Calculations on Ti₄La₄BaO₁₅ in P3c1, #158 with r2SCAN, of the electrons alone, at long wavelengths yield a Δn of 0.167 and an index of refraction (n) of 2.305.